Simulation summary

formula	case	method	remark	energy of dissociation at 0 K [eV]
unimolecular decomposition InBr2I⁻ → I⁻ + InBr2 in vacuum	-	ωB97M-V//ωB97X-D3(BJ)	not checked against measurements	2.04
gas-phase dissociation TiEtCl⁺ → TiEt⁺ (rearranged) + Cl	-	ωB97M-V//ωB97X-D3(BJ)	not checked against measurements	4.12
gas-phase NCO elimination from In(NCO)⁺ leaving bare In⁺	-	ωB97M-V//ωB97X-D3(BJ)	not checked against measurements	0.59
gas-phase dissociation Pt(acac)⁻ → Pt⁻ + acac	acac: acetylacetonato	ωB97M-V//ωB97X-D3(BJ)	not checked against measurements	2.15
gas-phase dissociation Ta(NEt)F3⁺ → TaF3⁺ + NEt	-	ωB97M-V//ωB97X-D3(BJ)	not checked against measurements	4.65
gas-phase dissociation MgCl(NEt2)⁻ → MgCl + NEt2⁻	-	ωB97M-V//ωB97X-D3(BJ)	not checked against measurements	2.83
the gas-phase dissociation As(SH)3⁻ → As(SH)2⁻ + SH	-	ωB97M-V//ωB97X-D3(BJ)	not checked against measurements	1.58
the gas-phase dissociation Ni(dmap)2⁺ → Ni(dmap)⁺ + dmap	dmap: 1-dimethylamino-2-propoxo	ωB97M-V//ωB97X-D3(BJ)	not checked against measurements	4.53
gas-phase dissociation SnMe(vinyl)⁻ → SnMe + C2H3⁻	-	ωB97M-V//ωB97X-D3(BJ)	not checked against measurements	2.94
gas-phase dissociation MgCpBr⁺ → MgBr + Cp⁺	-	ωB97M-V//ωB97X-D3(BJ)	not checked against measurements	3.16
the gas-phase dissociation Ca(O2CH)⁻ → Ca + O2CH⁻	-	ωB97M-V//ωB97X-D3(BJ)	not checked against measurements	1.94
gas-phase dissociation TiF4(NH3)⁺ (in loosely held pieces) → TiF4 + NH3⁺	-	ωB97M-V//ωB97X-D3(BJ)	not checked against measurements	0.52
the gas-phase dissociation MoOCl(OH)⁻ → MoCl(OH) + O⁻	-	ωB97M-V//ωB97X-D3(BJ)	not checked against measurements	6.81
the gas-phase dissociation SiHClBr⁺ → SiHBr + Cl⁺	-	ωB97M-V//ωB97X-D3(BJ)	not checked against measurements	8.61
the gas-phase dissociation GaOCl⁻ → GaO + Cl⁻	-	ωB97M-V//ωB97X-D3(BJ)	not checked against measurements	1.84
the gas-phase dissociation CdH⁻ → Cd + H⁻	-	ωB97M-V//ωB97X-D3(BJ)	not checked against measurements	1.04
the gas-phase dissociation WFCl4⁻ → WFCl3⁻ + Cl	-	ωB97M-V//ωB97X-D3(BJ)	not checked against measurements	4.03
elimination of a neutral H atom from gaseous CHF2CHF⁻ (a loosely bound anionic complex) to form C2HF3⁻	parent molecule: 1,2,2-trifluoroethyl radical	ωB97M-V//ωB97X-D3(BJ)	not checked against measurements	4.29
gas-phase dissociation SnH2(NMe2)⁻ → SnH2 + NMe2⁻	-	ωB97M-V//ωB97X-D3(BJ)	not checked against measurements	2.97
the gas-phase dissociation Bi(OMe)2⁻ → Bi(OMe) + OCH3⁻	-	ωB97M-V//ωB97X-D3(BJ)	not checked against measurements	2.27
gas-phase dissociation TiCl2(OEt)⁻ → TiCl(OEt)⁻ + Cl	-	ωB97M-V//ωB97X-D3(BJ)	not checked against measurements	5.12
gas-phase dissociation HfCl3(NEt2)⁺ → HfCl2(NEt2) + Cl⁺	-	ωB97M-V//ωB97X-D3(BJ)	not checked against measurements	10.01
gas-phase dissociation WOF4(OMe2)⁻ → WOF3(OMe2)⁻ (as loosely held pieces) + F	-	ωB97M-V//ωB97X-D3(BJ)	not checked against measurements; a ground state's spin is unsure	5.54
unimolecular decomposition of the free SeH(SH) cation to H + Se(SH)⁺	-	ωB97M-V//ωB97X-D3(BJ)	not checked against measurements; a ground state's spin is unsure	3.15